Computed values

RPBE predicts that Cu diffusing along the Σ7 (321) grain boundary with symmetric tilt about [-111] in face-centred cubic Rh (remark: the same calculation in r2SCAN missed its lab check; may depend on the cell's width) has a diffusion barrier of the Cu interstitial or interstitialcy along [1-45] of 1.73 eV.